Q: What does r2SCAN+U give for Ag$_{2}$CaCoF$_{6}$ (#14)?
A: The electrons per atom (filled shells, Ag 4d) is 10, the band centre from the valence band top (filled shells, Ag 4d) is -0.97 eV, the electrons per atom (filled shells, Co 3d) is 7.1, the band centre from the valence band top (filled shells, Co 3d) is -2.12 eV, the electrons per atom (filled shells, F 2p) is 5.7 and the band centre from the valence band top (filled shells, F 2p) is -3.94 eV.

Q: What does DFT (r2SCAN) give for Nb3V8Al (P3m1)?
A: The mean Bader basin volume (Nb) is 17.2 Å³, the mean Bader basin volume (V) is 13.9 Å³ and the mean Bader basin volume (Al) is 15.3 Å³.

Q: What does DFT (r2SCAN) give for Ti2Mo13 (P-1)?
A: The plasma frequency is 5.79 eV, the rms Fermi velocity is 6.38 ×10⁵ m/s, the resistivity times mean free path is 10.0 ×10⁻¹⁶ Ω m², the lowest plasma frequency is 5.35 eV, the highest plasma frequency is 6.14 eV and the resistivity times mean free path along best axis is 9.27 ×10⁻¹⁶ Ω m².

Task: estimate the DFT (r2SCAN) result for AlPtZr$_{2}$ (#38).
Answer: permittivity at 633 nm (ε1) -3.6 and permittivity at 633 nm (ε2) 19

Q: What does hybrid DFT (HSE06) give for Cd[B(OH)$_{4}$]$_{2}$·2H$_{2}$O (#13)?
A: The theoretical least direct gap is 6.50 eV and the theoretical band gap with spin-orbit coupling is 6.50 eV.

Q: What does r2SCAN+U give for CrMgO$_{5}$P (#15)?
A: The electrons per atom (filled shells, Cr 3d) is 4.0, the band centre from the valence band top (filled shells, Cr 3d) is -2.67 eV, the electrons per atom (filled shells, P 3p) is 1.1, the band centre from the valence band top (filled shells, P 3p) is -7.31 eV, the electrons per atom (filled shells, O 2p) is 5.1 and the band centre from the valence band top (filled shells, O 2p) is -4.65 eV.

Task: estimate the r2SCAN+rVV10 result for β-oxalic acid (C$_{2}$H$_{2}$O$_{4}$).
Answer: electrons per atom (filled shells, C 2p) 1.7, band centre from the valence band top (filled shells, C 2p) -6.04 eV, electrons per atom (filled shells, H 1s) 0.4, band centre from the valence band top (filled shells, H 1s) -7.89 eV, electrons per atom (filled shells, O 2p) 4.6 and band centre from the valence band top (filled shells, O 2p) -3.76 eV

Q: What does r2SCAN+rVV10 shifted to the HSE06 gap give for Cs$_{3}$NpS$_{8}$Tm$_{3}$ (#166) (remark: 4f levels left out)?
A: The onset of direct absorption at 1 per μm is 3.02 eV, the theoretical onset above band gap is 0.09 eV, the onset of direct absorption at 10 per μm is 3.87 eV, the direct absorption at 589 nm is 0.00 per μm and the efficiency of an ideal solar cell 0.5 μm thick by direct absorption is 2.7 %.

Task: estimate the hybrid DFT (HSE06) result for RbNa2Tl3Cl6 (C2/m).
Answer: theoretical band gap 4.2 eV

Q: What does DFT (r2SCAN) give for As$_{4}$Ni$_{2}$Pd$_{2}$Ti$_{2}$Zr (#6)?
A: The resistivity times mean free path along worst axis is 236 ×10⁻¹⁶ Ω m².

Q: What does DFT (r2SCAN) give for Sc5Co2Zn (I4/mcm)?
A: The plasma frequency is 1.90 eV, the rms Fermi velocity is 2.02 ×10⁵ m/s, the resistivity times mean free path is 30.2 ×10⁻¹⁶ Ω m², the lowest plasma frequency is 1.82 eV, the highest plasma frequency is 1.93 eV and the resistivity times mean free path along best axis is 29.7 ×10⁻¹⁶ Ω m².

Q: What does r2SCAN+rVV10 shifted to the HSE06 gap give for Rb2NaNpS4 (P2/m)?
A: The refractive index at 589 nm (at 51° from c) is 2.28, the refractive index at 589 nm (at 33° from a) is 2.89 and the refractive index at 589 nm (along b) is 4.83.

Q: What does DFT (r2SCAN) give for Co$_{2}$Fe (#139)?
A: The interband ε2 (0.5 eV) is 30, the interband ε2 (0.75 eV) is 23, the interband ε2 (1 eV) is 25, the interband ε2 (1.25 eV) is 21, the interband ε2 (1.5 eV) is 22 and the interband ε2 (2 eV) is 24.

Task: estimate the DFT (r2SCAN) result for Ta3S4 (P63/m).
Answer: colour CIELAB (L*) 70, colour CIELAB (a*) 2, colour CIELAB (b*) -1 and colour CIELAB (C*) 2

Q: What does DFT (r2SCAN) give for Au$_{5}$NbPd$_{6}$ (#65)?
A: The absorption of a small sphere in water (400 to 700 nm) is 12 μm²/μm³ and the absorption of a small sphere in water (700 to 1350 nm) is 3.3 μm²/μm³.

Task: estimate the DFT (r2SCAN) result for Sc3MnNi2 (P4/mmm).
Answer: bulk modulus 89 GPa

Q: What does DFT (r2SCAN) give for Ba$_{4}$GaN$_{3}$O (#61)?
A: The mean Bader charge (Ba) is 1.38 e, the mean Bader charge (Ga) is 1.19 e, the mean Bader charge (O) is -1.48 e and the mean Bader charge (N) is -1.74 e.

Q: What does r2SCAN+rVV10 give for the 121Sb Mössbauer spectrum of Ba2SrSbN (P4/mmm)?
A: The isomer shift against InSb (Sb) is 1.31 mm/s, the quadrupole coupling (Sb) is 3.58 mm/s, the field gradient Vzz (Sb) is -8.16 ×10²¹ V/m² and the field gradient's asymmetry (Sb) is 0.00.

Q: What does DFT (r2SCAN) give for HfSn$_{3}$Ti$_{12}$ (#47)?
A: The mean Bader charge (Hf) is -0.74 e, the mean Bader charge (Ti) is 0.51 e and the mean Bader charge (Sn) is -1.80 e.

Task: estimate the DFT (r2SCAN) result for CHfSbTi (#186).
Answer: quadrupole coupling size (Ti) 6.32 MHz, highest NQR line (Ti) 1.35 MHz, field gradient Vzz (C) 0.14 ×10²¹ V/m², field gradient's asymmetry (C) 0.00, field gradient Vzz (Sb) -21.0 ×10²¹ V/m² and field gradient's asymmetry (Sb) 0.00

Task: estimate the hybrid DFT (HSE06) result for LiCaGaP2 (C2/m).
Answer: theoretical least direct gap 1.79 eV and theoretical band gap with spin-orbit coupling 1.60 eV

Task: estimate the r2SCAN+rVV10 result for I$_{6}$KLaLi$_{2}$ (#146).
Answer: electrons per atom (filled shells, K 3p) 6.0, band centre from the valence band top (filled shells, K 3p) -12.53 eV, electrons per atom (filled shells, La 5d) 1.7, electrons per atom (filled shells, La 4f) 0.2, band centre from the valence band top (filled shells, La 4f) -0.69 eV and electrons per atom (filled shells, I 5p) 5.5

Q: What does DFT (r2SCAN) give for C$_{2}$MoSc$_{2}$ (#15)?
A: The reflectance (450 nm) is 38 %, the reflectance (550 nm) is 33 %, the reflectance (633 nm) is 41 % and the reflectance (650 nm) is 44 %.

Task: estimate the r2SCAN+rVV10 result for AlIn$_{3}$Te$_{4}$ (#31).
Answer: field gradient Vzz (Al) 1.06 ×10²¹ V/m², field gradient's asymmetry (Al) 0.33, quadrupole coupling size (Al) 3.76 MHz and highest NQR line (Al) 1.10 MHz